Calculated properties

With r2SCAN+rVV10, we obtain for LiSr4B3N6 in Im-3m, #229 a weighted surface energy γ̄ (Wulff shape) of 1.11 J/m², a surface area fraction of the dominant form on the equilibrium crystal shape of 97 %, a flatness of the crystal's equilibrium form of 1, an elongation of the equilibrium crystal habit of 1, a sphericity of the Wulff shape of 0.95 and a formation energy of a 5-nanometer particle of -1.197 eV atom⁻¹. With r2SCAN meta-GGA, we obtain for natisite-type Na2TiGeO5 a weighted surface energy γ̄ (Wulff shape) of 0.77 J/m², a flatness of the crystal's equilibrium form of 1.75, an elongation of the equilibrium crystal habit of 1, a sphericity of the Wulff shape of 0.85 and a formation energy of a 5-nanometer particle of -2.352 eV atom⁻¹. Calculations on V5O9 (vanadium oxide) in P-1, #2 with r2SCAN meta-GGA yield a weighted surface energy γ̄ (Wulff shape) of 0.75 J/m², a surface area fraction of the dominant form on the equilibrium crystal shape of 21 %, a flatness of the crystal's equilibrium form of 1.14, an elongation of the equilibrium crystal habit of 1.18, a sphericity of the Wulff shape of 0.89 and a formation energy of a 5-nanometer particle of -2.486 eV atom⁻¹. With r2SCAN+rVV10, we obtain for CsSe3S3 in P-1, #2 a weighted surface energy γ̄ (Wulff shape) of 0.18 J/m², a surface area fraction of the dominant form on the equilibrium crystal shape of 25 %, a flatness of the crystal's equilibrium form of 1.06, an elongation of the equilibrium crystal habit of 1.34, a sphericity of the Wulff shape of 0.90 and a formation energy of a 5-nanometer particle of -0.313 eV atom⁻¹. With r2SCAN meta-GGA, we obtain for Hf3HgC2 (hafnium mercury carbide) in P63/mmc, #194 a weighted surface energy γ̄ (Wulff shape) of 1.98 J/m², a surface area fraction of the dominant form on the equilibrium crystal shape of 41 %, a flatness of the crystal's equilibrium form of 1.12, an elongation of the equilibrium crystal habit of 1, a sphericity of the Wulff shape of 0.90 and a formation energy of a 5-nanometer particle of -0.609 eV atom⁻¹. With r2SCAN+rVV10, we obtain for In4SiTe3Se in Pa-3, #205 a weighted surface energy γ̄ (Wulff shape) of 0.60 J/m², a flatness of the crystal's equilibrium form of 1, an elongation of the equilibrium crystal habit of 1, a sphericity of the Wulff shape of 0.96 and a formation energy of a 5-nanometer particle of -0.237 eV atom⁻¹. With r2SCAN+D4, we obtain for CuSb2Te in P-3m1, #164 a weighted surface energy γ̄ (Wulff shape) of 0.31 J/m², a flatness of the crystal's equilibrium form of 1.52, an elongation of the equilibrium crystal habit of 1 and a formation energy of a 5-nanometer particle of 0.054 eV atom⁻¹. With r2SCAN+rVV10, we obtain for Ta21Se5S4 in P4, #75 a weighted surface energy γ̄ (Wulff shape) of 0.93 J/m², a surface area fraction of the dominant form on the equilibrium crystal shape of 67 %, a flatness of the crystal's equilibrium form of 4.06, an elongation of the equilibrium crystal habit of 1, a sphericity of the Wulff shape of 0.67 and a formation energy of a 5-nanometer particle of -0.300 eV atom⁻¹.